Computed values

Compound, Case, Theory, Remark, Result
C on Si's site with added H near the interface of SiO2 on 4H-SiC(11-20), 2.3 Å into the 4H-SiC from interface 1, HSE06, one site in one model; its depth differs with its charge; this method missed its lab check, +1/0 trap level above the valence band edge of 4H-SiC 1.40 eV
interstitial H atom close to the interface between Al2O3 and 4H-SiC(0001), "2.5 Å into the 4H-SiC from interface 2, the C face, (000-1), of 4H-SiC against Al2O3, bonded to 1 C + 1 Si at charge +1, bonded to 1 C at charge -1", TASK, one site in one model; a metastable level in HSE06; the same calculation in HSE06 missed its lab check, +1/0 trap level above the valence band edge of 4H-SiC 1.74 eV; 0/-1 trap level above the valence band edge of 4H-SiC 1.66 eV